Crystal, Space group, System, Functional, DOS within ~0.2 eV of E_F [states/eV per atom]
Ba₂Au₃(101̄1) slab, R3̄m, 12.2 Å film, DFT (PBEsol), 0.585